Calculated properties

When Ba<sub>4</sub>Hf<sub>2</sub>ZrTiO<sub>12</sub> (space group I4mm, #107) (uniaxially strained by -1.5% along [100]) is calculated with DFT-PBEsol, the theoretical band gap is 2.60 eV.

We ran PBE0 on MgO and found that its theoretical band gap is 7.24 eV. As measured, it has a band gap of 7.5 eV (rocksalt, direct).